Simulation summary

- MnBeTe2 (space group Cm): r2SCAN (remark: not the ground state; doubtful: the cell and its end members may not have kept one structure) mixing energy relative to BeTe and MnTe in the F-43m structure 27.37 meV per atom